Simulation summary

GeP, sheet, two layers, turned 180°, P over Ge by rVV10 (remark: doubtful) -> E_vac − E_CBM 4.95 eV
SiS2 (silicon disulfide), 2D slab, two layers, turned 180°, S over a deeper S by HSE12s -> E_vac − E_CBM 4.85 eV
As2STe2, 2D slab by LDA -> E_vac − E_CBM 4.28 eV